Calculated properties

chalcopyrite CuAlS2, (110) slab, 5.7-Å-thick slab; MACE-MPA-0 (machine-learned potential); surface energy σ 0.47 J m-2